Q: What does transition-state theory on rev-vdW-DF2//r²SCAN+rVV10 (no better than guessing on published processes) give for the initial uptake of TiI4 with no inhibitor on uncovered TiN(100) vs. amorphous Si3N4 functionalized with NH2 at 4.3/nm² and NH at 4.3/nm² (precursor at 10 Pa) (remark: this method missed its lab check on sticking probabilities; first steps on ideal surfaces, not a film's selectivity; one patch of a glass that a learned potential made; the slab has a lower form; this approach missed its lab check on selectivity; uptake on TiN(100) may be too high)?
A: The log10 of the uptake rate on TiN(100) over that on Si3N4 (250 °C) is 1.5, the log10 of the uptake rate on TiN(100) over that on Si3N4 (400 °C) is 2.6 and the log10 of the uptake rate on TiN(100) over that on Si3N4 (550 °C) is 3.3.